HSE12s run on RuB(101̄0) surface (P6₃/mmc, hexagonal), 7.4-Å-thick slab (remark: doubtful: it includes the strain energy of another functional's geometry) finished: surface energy = 2.46 J/m²
HISS run on CsInBr₃(110) surface (Fm3̄m, cubic), 12.1-Å-thick slab (remark: doubtful: it includes the strain energy of another functional's geometry) finished: surface energy = 0.11 J/m²